{"formula": "an O vacancy in amorphous Ga-Zn oxide (Ga:Zn = 1:5)", "case": "mean over sites", "xc": "DD-PBE0", "remark": "a learned potential made the glass; not checked against measurements", "Em,min for one vacancy hop, q = +2 [eV]": 0.80}
{"formula": "H2 interstitial in amorphous InGaZnO4", "case": "mean over sites beside voids", "xc": "DFT (r2SCAN)", "remark": "a learned potential made the glass; not checked against measurements", "lowest activation energy Ea for single-step conversion of H2 to an M–H/OH pair at net charge 0 [eV]": 0.51, "smallest site-to-site hopping barrier of H2 (one hop, charge 0) [eV]": 0.96}
{"formula": "interstitial H in amorphous In-Zn oxide (In:Zn = 1:1)", "case": "mean over sites", "xc": "HISS", "remark": "a learned potential made the glass; not checked against measurements; only 6 of 28 sites gave a value; in r2SCAN it would probably ionise first at some sites; a larger cell would probably lower r2SCAN's barrier at most sites", "smallest single-jump barrier for metal-bonded H to form a hydroxyl group, charge state -1 [eV]": 1.07}
{"formula": "H_i in a-In-Zn-O (In:Zn = 2:1)", "case": "site mean", "xc": "HISS", "remark": "a learned potential made the glass; not checked against measurements", "minimum single-hop proton migration barrier to another O, q = +1 [eV]": 0.82}
{"formula": "H_i in a-In-Ga-O (In:Ga = 1:1)", "case": "averaged over 13 sites with neighbourhood 1 In + 1 Ga", "xc": "hybrid DFT (HSE06)", "remark": "a learned potential made the glass; not checked against measurements; in r2SCAN it would probably ionise first at some sites", "smallest activation energy for an elementary H jump between metal cations, charge state -1 [eV]": 0.77}
{"formula": "interstitial H2 molecule in 3:2:1 amorphous In-Ga-Zn oxide (ratio In:Ga:Zn)", "case": "mean over sites beside voids", "xc": "HISS", "remark": "a learned potential made the glass; not checked against measurements", "lowest activation energy Ea for single-step conversion of H2 to an M–H/OH pair at net charge 0 [eV]": 0.63, "smallest site-to-site hopping barrier of H2 (one hop, charge 0) [eV]": 1.05}
{"formula": "O vacancy with two H inside, in amorphous InGaZnO (cation ratio In:Ga:Zn = 1:2:1)", "case": "site mean", "xc": "HISS", "remark": "a learned potential made the glass; not checked against measurements; a larger cell would probably lower r2SCAN's barrier at some sites", "lowest single-step Ea (2 M–H → H2, q = 0) [eV]": 1.47}
{"formula": "single hydrogen atom at an oxygen vacancy site in amorphous In-Ga-Zn oxide, cation ratio In:Ga:Zn = 2:1:1", "case": "site mean", "xc": "hybrid DFT (HSE06)", "remark": "a learned potential made the glass; not checked against measurements", "smallest single-jump barrier for metal-bonded H to form a hydroxyl group, charge state +1 [eV]": 1.25, "smallest activation energy for an elementary H jump between metal cations, charge state +1 [eV]": 1.72}